HSE predicts that vanadium replacing indium in InAl$_3$P$_4$ (indium aluminum phosphide) (No. 215) (ordered alloy) has a nearest-neighbour distance d$_{NN}$ of V (neighbour: P), charge 0 of 2.40 Å, an off-center displacement of V (charge state 0) of 0.01 Å, a nearest-neighbour distance d$_{NN}$ of V (neighbour: P), charge -1 of 2.44 Å and an off-center displacement of V (charge state -1) of 0.10 Å.
r²SCAN gives vanadium replacing aluminum in Ga$_3$AlP$_4$ (gallium aluminum phosphide) (No. 215) (ordered alloy) a nearest-neighbour distance d$_{NN}$ of V (neighbour: P), charge +1 of 2.34 Å, an off-center displacement of V (charge state +1) of 0.02 Å, a nearest-neighbour distance d$_{NN}$ of V (neighbour: P), charge 0 of 2.38 Å, an off-center displacement of V (charge state 0) of 0.01 Å, a nearest-neighbour distance d$_{NN}$ of V (neighbour: P), charge -1 of 2.39 Å and an off-center displacement of V (charge state -1) of 0.14 Å.
r²SCAN gives vanadium replacing aluminum in cubic AlP a nearest-neighbour distance d$_{NN}$ of V (neighbour: P), charge +1 of 2.35 Å, an off-center displacement of V (charge state +1) of 0.06 Å, a nearest-neighbour distance d$_{NN}$ of V (neighbour: P), charge 0 of 2.39 Å, an off-center displacement of V (charge state 0) of 0.05 Å, a nearest-neighbour distance d$_{NN}$ of V (neighbour: P), charge -1 of 2.42 Å and an off-center displacement of V (charge state -1) of 0.08 Å.